Crystal, Space group, Theory, Magnetization M [μB per atom]
strontium copper manganese selenide (SrCuMnSe3), Cmcm, HSE06, 0.7
Fe3Co3Pt2, Fmmm, PBEsol, 1.7